Compound	System	Functional	Remark	Electric quadrupole interaction constant C_Q(⁶⁷Zn) [MHz]	Quadrupolar asymmetry parameter ηQ
low-density amorphous structure of InGaZnO4 at 5.24 grams per cubic centimetre	Zn atom (neighbours O at 1.87, 1.89, 2.09 and 2.12 Å; nearest metal In at 2.93 Å; 2.89 Å from the defect) at interstitial H (charge +1; as a hydroxyl; nearest metals In at 2.8 Å, Zn at 2.9 Å, In at 3.0 Å, Zn at 3.0 Å and In at 3.1 Å)	LAK on r²SCAN geometries	such values missed their lab check; a learned potential made the glass; includes a lasting rearrangement of the glass; the sign means little, as η is near 1	-31.7	0.91